We ran r2SCAN meta-GGA on an O atom (bonded to 1 In and 2 Ga; 3.10 Å from the defect) at an O vacancy (charge 0; the missing O was bonded to 3 In and 1 Ga; nearest metals In at 1.5 Å, In at 2.1 Å, In at 2.4 Å, Ga at 2.8 Å and In at 3.7 Å) in amorphous InGaZnO$_4$ cooled from the melt at 270 K/ps (remark: not checked against measurements; a learned potential made the glass; with the core hole its sign may differ) and found that its initial-state oxygen 1s core-electron binding energy minus its mean value in the film without defects is 0.26 eV and its ΔE$_B$(O 1s, initial state) with respect to the same site in the defect-free cell is -0.01 eV.

We ran rev-vdW-DF2 on an ordered monolayer of the amine C18H39N (R-NH2 → RNH2*, R = octadecyl) on bare Cu(111) (4.55 molecules per nm², 1 per cell) (remark: not checked against measurements) and found that its reaction energy per molecule relative to the uncoated surface and gas-phase molecules (negative = favorable) is -2.02 eV, its SAM formation energy per area vs the unfunctionalized surface and gas-phase precursor (favorable when negative) is -9.2 eV/nm² and its work function of the surface without the monolayer is 5.09 eV.

We ran harmonic transition-state theory on rev-vdW-DF2 on SiH$_2$(ads) → SiH(ads) + H(ads) on the Rh(111) surface (remark: this method missed its lab check on barriers; further bonds break past the saddle) and found that its common logarithm of the rate constant of the back reaction in s⁻¹ per site, at 300 °C and unit coverages is 9.4.

We ran PBEsol ΔSCF on r²SCAN+rVV10 geometries on an Al atom (in AlCl2; bonded to 2 Cl, and to 2 Ru of the surface) of reacted AlCl3 (split into AlCl2 (on Ru) and Cl (on Al and Ru)) on bare RuAl(110) surface (coverage = 1.00/nm2) (remark: its lab check passed, but had no case like this; other products may be lower) and found that its binding energy offset of the aluminum 2p3/2 photoemission peak from the substrate's own peak is 1.62 eV.

When Td-NbIrTe4 [Pmn21] (r2SCAN structure, axes a < b < c) is calculated with DFT (PBEsol) (remark: without dispersion, so weakly bound layers or chains may lie too far apart), the ρλ along the a axis at constant λ is 64.4 ×10⁻¹⁶ Ω m², the product of bulk resistivity and electron mean free path for current along b, with constant mean free path is 337 ×10⁻¹⁶ Ω m², the c-axis ρ₀λ figure of merit in the constant-mean-free-path approximation is 193 ×10⁻¹⁶ Ω m² and the ρ·λ (constant-MFP model, with ρ taken as 3/Tr σ) is 127 ×10⁻¹⁶ Ω m².

When the NiCl adsorbate on the NiAl(110) slab with mixed Al–Ni termination and a pre-existing adlayer of 6.4 CH units per nm² (supercell area of 0.94 nm²) is calculated with rev-vdW-DF2 (remark: the surface itself rearranges; the layer rearranges into a lower form than its reference), the shortest Ni-Al distance (adsorbate Ni, surface Al) is 2.33 Å, the nearest-neighbour distance from adsorbate Ni to surface Ni is 2.41 Å, the shortest Cl-Ni distance (adsorbate Cl, surface Ni) is 2.53 Å and the Ni–Cl bond distance in the adsorbate is 2.19 Å.

When one Sn atom on a perfect InSe monolayer without a substrate is calculated with rev-vdW-DF2 on r²SCAN+rVV10 geometries (remark: the same calculation in r2SCAN+rVV10 missed its lab check), the E$_{bind}$ at the most favourable binding site, free-atom reference, positive when bound is 1.51 eV and the energy at the penetration transition state, referenced to the free atom is 0.10 eV.

We ran r²SCAN+rVV10//rev-vdW-DF2 on Ru(acac)2(CO)2 adsorbed on Ru(0001) precovered with 1.3 acac per nm² (1.59 nm² cell, acac: acetylacetonate) (remark: the same calculation in rev-vdW-DF2 missed its lab check on clean surfaces) and found that its energy of adsorption (negative = exothermic) is -3.55 eV and its E$_{ads}$ − E$_{ads}$(clean surface), positive if weaker is 0.15 eV.

When CH$_2$CH(CH$_2$)O(ads) → CH$_2$CH(CH)O(ads) + H(ads) on the Ir(111) surface is calculated with harmonic transition-state theory on optB88-vdW//rev-vdW-DF2 (remark: the same calculation in rev-vdW-DF2 missed its lab check on barriers), the lg(k$_{fwd}$/s⁻¹) at 200 °C is 4.6, the lg(k$_{fwd}$/s⁻¹) at 300 °C is 6.1, the lg(k$_{fwd}$/s⁻¹) at 400 °C is 7.2 and the common logarithm of the rate constant of the back reaction in s⁻¹ per site, at 300 °C and unit coverages is 9.0.

We ran rev-vdW-DF2 on WF$_6$ adsorbed on the bare (111) facet of Al (not dissociated, surface concentration 0.91E14 cm-2) (remark: partly dissociated, with a bond stretched by over 18%; at best metastable, as a reacted form is lower in r2SCAN+rVV10) and found that its shortest adsorbate–surface W–Al distance is 2.74 Å.

We ran r²SCAN-D4//ωB97X-D3(BJ) on the gas-phase dissociative electron attachment e⁻ + AlMe2(SiH3) → AlMe(SiH3)⁻ + CH3 (remark: not checked against measurements) and found that its 0 K thermochemical limit for the reaction is 1.98 eV.

We ran DFT (PBEsol) on AuAl$_2$ (purple plague) [Fm-3m] (C1 (fluorite) structure, fully relaxed tensile deformation in the [100] direction) (remark: past the first instability in r2SCAN) and found that its true stress in tension at 32.5% strain is 20.0 GPa, its true stress in tension at 35% strain is 20.2 GPa, its true stress in tension at 37.5% strain is 20.2 GPa, its true stress in tension at 40% strain is 20.0 GPa and its true stress in tension at 42.5% strain is 19.5 GPa.